Calculated properties

Task: estimate the DFT-r2SCAN result for Mn substituting for Si at the tetragonal MoSi2(110)/Ta-terminated WC-type TaN(0001) coincidence interface (most stable site, one solute atom per 0.71 nm², matched at 4:9 surface cells, rotated by 0.1°, TaN strained by 2.8% and 2.5%) (remark: an idealized interface, with no sites tried inside the TaN).
Answer: minimum Mn-Si distance from the solute 2.47 Å, minimum Mn-Mo distance from the solute 2.70 Å, minimum Mn-Ta distance from the solute 2.71 Å, Bader charge of solute Mn 0.30 e, m_Hirshfeld of the Mn solute 3.29 μ_B and atomic volume of the Mn solute (Voronoi) 14.4 Å^3